Calculated properties

We ran r2SCAN meta-GGA on Cl₅CrK₂O (Cm) and found that its net magnetic moment μ is 0.11 μB per atom.
We ran rVV10+SOC on BFe (Cmcm) and found that its net magnetic moment μ is 0.72 μB per atom. When BFe (BFe type, Pnma) is measured, the saturation moment per atom is 0.56 μB (bulk magnetic measurements).
We ran HSE12s on ErIrSi₃ (I4mm) and found that its net magnetic moment μ is 0.48 μB per atom.
When MnZn₅ (Cmmm) is calculated with DFT-LDA, the net magnetic moment μ is 0.36 μB per atom.